First-principles data

When a neutral Ru vacancy (VRu) (next to 2 Al, 3 Ni, 3 Ru and 6 Ti) in AlNiRu2Ti2 [P3m1] (supercell size: 36 atoms, reference: pure elements) is calculated with HSE06 (remark: doubtful: it includes the strain energy of another functional's geometry), the E_form is 2.33 eV.
We ran r2SCAN on a neutral H interstitial defect (H_{i}) in AlRu6Ti5 [Immm] (supercell size: 24 atoms, reference: pure elements) and found that its E_form is 0.19 eV.
When neutral interstitial C (C_{i}) in Al2Zr3HfC2 [P3m1] (supercell size: 32 atoms, reference: pure elements) is calculated with PBEsol, the E_form is 0.86 eV.
When neutral Fe on the Zn site (FeZn) in ZnFe4W [F-43m] (supercell size: 24 atoms, reference: pure elements) is calculated with AM05 (remark: doubtful: it includes the strain energy of another functional's geometry), the E_form is 0.32 eV.
When a neutral B interstitial defect (B_{i}) in MoN [Pm-3m] (Mo-rich case, periodic cell with 24 atoms) is calculated with MACE-MPA-0 (machine-learned potential), the E_form is -1.95 eV.
When neutral Co on the As site (CoAs) in CoAsO4 [Pnc2] (supercell size: 48 atoms, reference: pure elements) is calculated with PBEsol, the E_form is 0.69 eV.
When neutral interstitial N (N_{i}) in MoW2N3 [P-6m2] (supercell size: 24 atoms, reference: pure elements) is calculated with vdW-DF (remark: doubtful: it includes the strain energy of another functional's geometry), the E_form is 4.10 eV.
When a neutral Si vacancy (VSi) in Pd5YCaSi2 [P4/mmm] (supercell size: 36 atoms, reference: pure elements) is calculated with r2SCAN, the E_form is 2.28 eV.
When neutral interstitial La (La_{i}) in MoLa2O6 [P21/c] (supercell size: 36 atoms, reference: pure elements) is calculated with r2SCAN, the E_form is -3.62 eV.
We ran PET-OMAD-S (machine-learned potential) on neutral Bi on the Li site (BiLi) in BiSn2LiSe4 [P2/m] (supercell size: 32 atoms, reference: pure elements) and found that its E_form is 1.88 eV.
We ran vdW-DF2 on a neutral Sn vacancy (site 2 of 2) in Sn4PtS10 [P-3m1] (45-atom cell, from the pure elements) (remark: doubtful: it includes the strain energy of another functional's geometry) and found that its E_form is 2.28 eV.
When a neutral Sc-on-Zn antisite in MgSc2Zn [P4/mmm] (32-atom cell, from the pure elements) is calculated with LDA (remark: doubtful: it includes the strain energy of another functional's geometry), the E_form is 1.21 eV.